* AuCu₆ in #166: LDA (remark: doubtful: it includes the strain energy of another functional's geometry) heat of formation 0.1 eV/atom